Computed values

[r²SCAN] Ca2Pt2Ga [C2/c]: first moment of the normalized calcium partial phonon density of states = 168 cm⁻¹, first moment of the normalized platinum partial phonon density of states = 94 cm⁻¹, first moment of the normalized gallium partial phonon density of states = 156 cm⁻¹
[r2SCAN+rVV10] SrCaAuAs [F-43m], at 300 K: size of cubic forces relative to harmonic forces in per cent for classical thermal motion = 23, percent 4-phonon contribution to τ⁻¹ of heat-carrying phonons = 14, percent of lattice heat conduction due to interband phonon tunneling = 13
[r²SCAN] Mg3Al2Si3O12 garnet: maximum polar-mode LO frequency ω_LO = 1057 cm⁻¹
[r²SCAN] FeSeS [Pmn21], at 600 K: 50% thermal conductivity accumulation frequency at 100 nm grain size = 135 cm⁻¹, 90% thermal conductivity accumulation frequency at 100 nm grain size = 252 cm⁻¹
[HSE06 + spin-orbit coupling] Al4CO4 (aluminum tetraoxycarbide) [Cmc21], hole transport (remark: The holes are so heavy that they may hop rather than move in bands, which the calculation assumes): 900 K Seebeck coefficient when doped to 1e+18 carriers per cubic centimeter = 880 uV/K, 900 K Seebeck coefficient when doped to 1e+19 carriers per cubic centimeter = 682 uV/K, 900 K Seebeck coefficient when doped to 1e+20 carriers per cubic centimeter = 483 uV/K, 900 K Seebeck coefficient when doped to 1e+21 carriers per cubic centimeter = 284 uV/K
[HSE] ordered W0.75Mo0.25S2 [P-6m2], W 4f7/2 core electrons: E_B measured from E_VBM = 32.01 eV
[r²SCAN] ZnScGaO4 [Imma]: avg. on-site spring constant k of Zn = 148 N/m, avg. on-site spring constant k of Sc = 289 N/m, avg. on-site spring constant k of Ga = 250 N/m, avg. on-site spring constant k of O = 207 N/m
[r2SCAN + spin-orbit coupling] MgGaAlTe3Se [P1], hole transport: max. power factor/τ (Seebeck magnitude ≥ 100 μV/K, T = 300 K) = 10 ×10¹⁰ W/(m K² s)
[r2SCAN + spin-orbit coupling] HoPtSb [F-43m], conduction-band electrons (remark: The undoped crystal's own electrons and holes change the coefficient by 10 μV/K or more up to 10¹⁸ per cm³ at 600 K and up to 10¹⁹ at 900 K, and the second set's often at heavier doping and lower temperature too. Those values hang on the gap, and on giving electrons and holes the same relaxation time. In the DFT code and without spin-orbit coupling, HSE06 gives these bands a gap of 0.74 eV): 300 K Seebeck coefficient when doped to 1e+18 carriers per cubic centimeter = -115 uV/K, 300 K Seebeck coefficient when doped to 1e+19 carriers per cubic centimeter = -73 uV/K, 300 K Seebeck coefficient when doped to 1e+20 carriers per cubic centimeter = -134 uV/K, 300 K Seebeck coefficient when doped to 1e+21 carriers per cubic centimeter = -70 uV/K
[r2SCAN+rVV10] RbI3 [Pnma], at 300 K: grain-interior phonon thermal conductivity parallel to a at 100 nm grain size = 0.28 W/(m K), single-grain lattice thermal conductivity κ_l (b axis, 100 nm grain) = 0.21 W/(m K), lattice thermal conductivity along the c axis within a single 100 nm grain = 0.26 W/(m K)
[r²SCAN] Ca3Pd [Pnma]: electrical resistivity along the a axis at 300 K = 24 μΩ-cm, b-axis resistivity at 300 K = 35 μΩ-cm, ρ (I ∥ c) at 300 K = 23 μΩ-cm
[r2SCAN + spin-orbit coupling] anti-Ruddlesden-Popper Ca4Sb2O [I4/mmm]: intrinsic carrier conc. (T = 600 K) = 6.8e+14 per cm³, intrinsic carrier conc. (T = 900 K) = 4.5e+16 per cm³